DFT results

LaCo5P3 (Cmcm), As substituting for P (6-fold site), 1 in 12 by optPBE-vdW -> density of states within about 0.4 eV of the Fermi energy 0.803 states/eV per atom
BiAlB2O6 (C2), Ge substituting for Al, 1 in 4 by PBE0 -> computed largest gap near E_F 3.891 eV, computed ε(lowest unoccupied) − ε(highest occupied) 2.014 eV, total spin magnetic moment of the cell 1 μ_B, largest atomic spin magnetic moment 0.197 μ_B
BaCaO2 (Pnma, #62) by r2SCAN -> E_f -2.93 eV/atom
W3Mo2S5Se5 (Cm, #8), neutral S vacancy (V_S) (site 1 of 5), 30-atom supercell, referenced to the pure elements by r²SCAN+D3(BJ) -> energy of formation 3.42 eV